DFT results

When the model's only Mo atom bonded to ten Mo and one O in the electrode in a stack of amorphous Al₂O₃ film with Mo(110) top and bottom electrodes and 6.2 × 10¹⁴ cm⁻² of extra oxygen is calculated with PBEsol on r2SCAN geometries (remark: atoms' shifts narrowly missed their lab check; one small model of the interface; the stack has a lower, rebuilt form), the frozen-orbital (initial-state) Mo 3d binding-energy shift w.r.t. the average in the interior of the electrode is 0.14 eV. We ran TASK on r2SCAN geometries on Ia-3 In₂O₃ with 9.5×10²⁰ Ti atoms/cm³ occupying 3.12% of the In positions (neutral impurity under periodic boundary conditions, site surrounded by 6 O, site-symmetry group 2, cell held at the undoped r2SCAN lattice, without spin-orbit coupling) (remark: not checked against measurements; another form is close in energy, and other methods may prefer it) and found that its mean energy of the lowest Ti d level in the conduction band (above the valence band edge) is 4.14 eV, its bottom of the lowest Ti d level in the conduction band (above the valence band edge) is 3.97 eV, its top of the lowest Ti d level in the conduction band (above the valence band edge) is 4.56 eV, its filling of the lowest Ti d level in the conduction band is 0.0 % and its share on Ti of the lowest Ti d level in the conduction band is 77 %. We ran LDA on Pca21-phase HfO₂ with Zr on 50% of cation sites, the Zr dopants taking adjacent cation planes normal to the polar phase's c axis in succession (Hf₁₆Zr₁₆O₆₄ cell at its equilibrium lattice parameters) and found that its direction-averaged clamped-strain static permittivity is 22.7, its ε_aa(0) at fixed strain, a being the long axis is 20.1, its b-axis static k value at fixed strain is 25.1 and its ε_c at fixed strain (static, polar axis) is 23.0. We ran HSE06-D3(BJ)//r2SCAN+rVV10 on the reaction Mg-O-H* + Hf(NMe2)4 → Mg-O-Hf(NMe2)3* + HNMe2 (next cycle's ligand exchange; following O-H* + MgCp2 → O-Mg(C5H5)* + CpH and then O-Mg(C5H5)* + H2O → O-Mg(OH)* + CpH; the grafted Mg is bonded to two O and one OH of the surface) on α-cristobalite SiO2(101) with 4.9 single silanols per nm² (1.63 nm² cell) (remark: not checked against measurements; the reference surface relaxed to a lower form) and found that its energy of the separated products relative to the separated reactants is -1.14 eV, its reaction energy from separated reactants to adsorbed products, before desorption is -2.33 eV and its desorption energy of the volatile product is 1.19 eV. When an O vacancy near the interface of m-HfO₂(001) on a-SiO₂ (0.8 Å into the monoclinic HfO2 from interface 2, total charge +1, reaction: H in the O vacancy → the vacancy + H on a nearby anion) is calculated with HSE06 + transition-state theory with a kT/h prefactor (remark: one path at one site in one model; not checked against measurements), the log10 of the zero-point-energy-corrected forward reaction frequency in Hz (s⁻¹) at 125 °C is -16.3, the log10 of the zero-point-energy-corrected forward reaction frequency in Hz (s⁻¹) at 400 °C is -4.1, the base-10 logarithm of the reverse rate constant (s⁻¹) including zero-point energy at 125 °C is 10.1 and the base-10 logarithm of the reverse rate constant (s⁻¹) including zero-point energy at 400 °C is 11.5. When H at the Ir/TaN coincidence phase boundary, (111) plane of Ir against the N-terminated (0001) plane of WC-type TaN (1 solute per 1.02 nm², 16:13 surface unit cell match, twist angle 13.9°, TaN strain 2.7% and 2.7%) is calculated with r2SCAN (remark: not checked against measurements; an idealized interface, with no sites tried inside the TaN; the fracture surfaces are metastable), the fracture-surface segregation energy of an interstitial solute relative to bulk Ir, solute on the TaN side (negative if bound) is -2.34 eV. We ran HSE06 on In on Si's site next to a vacancy of Si in diamond cubic Si (Fd-3m) (in its lowest form at each charge) and found that its lowest eigenvalue of the elastic dipole tensor in charge state 0 (positive for lattice expansion) is -17.1 eV, its median of the three elastic dipole tensor eigenvalues for the defect with charge 0 (positive when the crystal tends to expand) is -5.6 eV and its largest principal value of the elastic dipole tensor in charge state 0 (positive for lattice expansion) is 0.5 eV. We ran scalar-relativistic r2SCAN on a single gas-phase pair of neutral Ti and Lu atoms (lowest state identified, spin-unrestricted SCF) and found that its net unpaired electron count at an internuclear distance of 0.7 Å is 1, its net unpaired electron count at an internuclear distance of 0.8 Å is 3, its net unpaired electron count at an internuclear distance of 0.9 Å is 1, its net unpaired electron count at an internuclear distance of 1 Å is 1, its net unpaired electron count at an internuclear distance of 1.1 Å is 3 and its net unpaired electron count at an internuclear distance of 1.2 Å is 3. We ran CCSD(T)//ωB97X-D3(BJ) on gaseous CHCl3 (name: trichloromethane) (remark: not checked against measurements) and found that its adiabatic electron affinity (anion is a weakly bound complex of fragments) is 0.98 eV and its vertical electron detachment energy of the weakly bound anionic fragment complex is 4.14 eV. We ran PBEsol on cation–anion codoped Pca2₁ ZrO₂ (Ta on 3.12% of cation sites, N on 1.56% of anion sites) (0 GPa, Zr₃₁TaO₆₃N quasirandom supercell, single configuration) (remark: not checked against measurements) and found that its direction-averaged optical permittivity is 5.61. We ran optB88-vdW//r2SCAN+rVV10 on the reaction [C5HF6O2]* + Hf(NMe2)4 → NMe2* + [C5HF6O2]Hf(NMe2)3* (Hf(NMe2)4 = tetrakis(dimethylamido)hafnium) at a full inhibitor layer of hexafluoroacetylacetone (enol) (bound by Hhfac → C5HO2F6* + ½ H2; 2.7 per nm²), less one molecule per cell, on bare (111) face of copper (slab cell with a surface area of 1.48 nm²) (remark: not checked against measurements) and found that its ΔE, separated reactants → adsorbed products is -1.34 eV. We ran harmonic transition-state theory on r2SCAN+rVV10//rev-vdW-DF2 on the reaction Ru(dmbd)(CO)3* → Ru(CO)3* + dmbd* on Ru(0001) precovered with 7.5 H per nm² (1.59 nm² cell, dmbd: 2,3-dimethylbutadiene) (remark: the same calculation in rev-vdW-DF2 missed its lab check on clean surfaces' barriers; a ligand is bound by another atom than usual; DFT didn't follow the whole path; may be too fast, as any rise to the separated fragments isn't counted) and found that its log10(k_1/s⁻¹), forward step, T = 200 °C is -1.0, its log10(k_1/s⁻¹), forward step, T = 300 °C is 1.6 and its log10(k_1/s⁻¹), forward step, T = 400 °C is 3.4. We ran DD-PBE0 on HSE06 geometries on Cu on Si's site in 4H-SiC (P63mc) (4H polytype, charge -1, spin 1, on the hexagonal site of Si, about C3v symmetry, nucleus: Si with 4 C at 1.85 to 1.90 Å, 3.06 Å from the atom with the most spin, mean of 6 alike) (remark: not fully relaxed) and found that its atomic spin population (Voronoi partitioning) is 0.014 electrons. We ran r2SCAN on a Ga atom (bonded to 5 O; 3.81 Å from the defect) at an O vacancy holding one H (charge -1; as H on metal; the missing O was bonded to 2 Ga and 1 Zn; nearest metals Ga at 1.2 Å, Ga at 1.8 Å, Zn at 2.5 Å, Ga at 3.3 Å and Ga at 3.3 Å) in gallium zinc oxide (amorphous, 5 Ga per 1 Zn) (remark: not checked against measurements; a learned potential made the glass; metals trap two of the electrons, and in HSE06 such forms are almost never as stable as charge +1; without the cell's charged background, about 0.2 eV higher per unit of positive charge; with the core hole its sign may differ) and found that its initial-state Ga 1s core-level binding energy shift relative to the Ga average in the defect-free film is -0.15 eV and its Ga 1s BE shift (initial state only, same atom, defective minus pristine) is 0.01 eV. When the gas-phase ion-pair formation e⁻ + HCOOMe → CH3OCO⁺ + H⁻ + e⁻ (parent molecule: methyl formate) is calculated with PBE0-D3(BJ)//ωB97X-D3(BJ) (remark: not checked against measurements), the reaction threshold energy from thermochemistry at 0 K is 10.95 eV. We ran a collision-limit estimate on ωB97M(2)//PBE0-D3(BJ) with Lindemann falloff on the gas-phase reaction MoO2I → MoO2 + I (remark: not checked against measurements) and found that its log10 of the upper-bound first-order rate constant (s⁻¹) at 300 °C under 100 Pa of N₂ is -16.5. We ran r2SCAN on r2SCAN+rVV10 geometries on reacted Cr(CO)6 (split into C5CrO5 (on Al and Ni) and CO (on Ni)) on bare NiAl(110) (coverage 1.08 per nm²) (remark: other products may be lower) and found that its work function Φ of the adsorbate/substrate system is 5.45 eV. We ran r2SCAN on PBEsol geometries on amorphous W₄₅B₃₀N₂₅ (a-W₄₅B₃₀N₂₅) (melt-and-quench method) (remark: some light atoms bonded to each other; a learned potential made the glass) and found that its approximate fraction of the projected DOS at the Fermi energy on W atoms is 86 %, its approximate fraction of the projected DOS at the Fermi energy on B atoms is 7 % and its approximate fraction of the projected DOS at the Fermi energy on N atoms is 7 %. We ran transition-state theory on optB88-vdW//r2SCAN+rVV10 on the reaction nPrCOOH → C4H7O2* + H* (nPrCOOH = butanoic acid) on amorphous Al₂O₃ surface bearing 7.2 OH groups per nm² (cell footprint 1.11 nm², gas pressure set to 10 Pa) (remark: r2SCAN+rVV10 missed its lab check on sticking probabilities; one patch of a glass that a learned potential made; the slab has a lower form) and found that its log k (base 10, k in s⁻¹) for the surface reaction from the adsorbed state at 250 °C is 13.0. When a metal-ferroelectric-metal stack of (001)-oriented P4mm BaTiO₃ and Pt(001) electrodes at zero bias (16 cation planes thick, ending in TiO2 below and BaO above, fcc Pt strained to fit the film, abrupt single-domain model, polarized toward the top interface, at the interface that the polarization points toward) is calculated with r2SCAN+rVV10 (remark: not checked against measurements), the distance between the film's outermost cation plane and the first electrode plane is 3.14 Å, the buckling of the interfacial electrode plane is 0.06 Å, the net charge of the nearer electrode half by Bader partitioning, normalised to interface area is -1.78 e/nm², the avg. Bader charge, outermost film O is -1.22 e and the greatest out-of-plane protrusion of the film's O atoms past its interfacial cation layer is -0.19 Å. We ran r2SCAN+rVV10 on zb-Al₀.₇₅Sc₀.₂₅N:Y with Y on 2.08% of cation sites (0 GPa, Al₃₅Sc₁₂YN₄₈ quasirandom supercell, single configuration) (remark: not checked against measurements) and found that its total energy relative to the wurtzite structure is 108.0 meV per formula unit. When O-vacancy defect in an a-In-Zn-O film composition of In:Zn = 1:3 (atomic) (number of atoms: 153, sample index: 1) is calculated with HSE06 (relaxed in HSE06) + transition-state theory with r2SCAN prefactors (remark: a learned potential made the glass; not checked against measurements), the log10 defect diffusivity (cm²/s), 100 °C, E_F at conduction band minimum, trapping at q = 0 is -13.2, the log10 defect diffusivity (cm²/s), 200 °C, E_F at conduction band minimum, trapping at q = 0 is -10.7, the log10 defect diffusivity (cm²/s), 300 °C, E_F at conduction band minimum, trapping at q = 0 is -9.2 and the log10 defect diffusivity (cm²/s), 400 °C, E_F at conduction band minimum, trapping at q = 0 is -8.2. When an adatom of Se on the Se face on free-standing monolayer WSSe (Janus 2H) is calculated with r2SCAN+rVV10 + spin-orbit coupling (remark: such values missed their lab check), the acceptor ionization energy (0/1-) is 1.79 eV, the (0/1-) level's depth below the conduction band minimum is -0.21 eV and the (0/-1) charge transition level relative to the vacuum level is -3.64 eV. We ran B3LYP-D4/C-PCM on the intermediate in the aqueous cleavage of the Y-O bond of YF2(H2O)-OY(OH)2(H2O) (a cluster model of Y2O3) by H2O2 (keeping its O-O bond) (3 further explicit waters, etchant at 1 mol/L, a path on which the metal first binds the new group; at this point: with the bond whole and a new group other than water on the metal) and found that its d(Y–O) for the bond to the leaving group is 2.246 Å.